First-principles data

We ran PBEsol on a neutral vacancy on the barium sublattice (V(Ba)) in BaCu2InS4 in I-42m (32-atom cell) (remark: doubtful: the average over energy may be far from the value at the Fermi level itself, and can even change the other way) and found that its density of states within about 0.4 eV of the Fermi level is 0.428 states/eV per atom. When substitutional aluminum on the silicon site (Al(Si)) (9-fold site) in ScRh3Si7 in R-3c (1 in 28) is calculated with HSE06, the density of states within about 0.4 eV of the Fermi level is 0.062 states/eV per atom. We ran r2SCAN on La2Mn2CGe2 in C2/m and found that its density of states within about 0.4 eV of the Fermi level is 0.871 states/eV per atom. When BiInNi2O6 in R3 is calculated with r2SCAN, the density of states within about 0.4 eV of the Fermi level is 0.395 states/eV per atom. We ran HSE06 on Pt5NiGeSi2 in C2 and found that its density of states within about 0.4 eV of the Fermi level is 0.252 states/eV per atom. When S substituting for N in Ni3N in P6322 (16.7% S) is calculated with HISS, the density of states within about 0.4 eV of the Fermi level is 0.300 states/eV per atom. When a neutral Cr vacancy in Nb2CrMn in P4/mmm (32-atom cell) is calculated with LDA, the density of states within about 0.4 eV of the Fermi level is 0.836 states/eV per atom. When a neutral vacancy on the aluminum sublattice (V(Al)) in antiperovskite Sm3AlC (40-atom cell) is calculated with HSE06, the density of states within about 0.4 eV of the Fermi level is 0.549 states/eV per atom, the spin polarisation near the Fermi level is 49.32 % and the largest spin moment on one atom is 5.051 μB. When LiRuO3 in C2/m is calculated with r2SCAN, the density of states within about 0.4 eV of the Fermi level is 0.435 states/eV per atom. When a neutral vacancy on the carbon sublattice (V(C)) (site 2 of 4) in Zr6NbMoC8 in C2/m (48-atom cell) is calculated with r2SCAN+SOC, the density of states within about 0.4 eV of the Fermi level is 0.229 states/eV per atom. When MgLaRh4 in F-43m is calculated with AM05, the density of states within about 0.4 eV of the Fermi level is 0.978 states/eV per atom. When Ni5Si2 in P2/m is calculated with r2SCAN, the density of states within about 0.4 eV of the Fermi level is 0.575 states/eV per atom.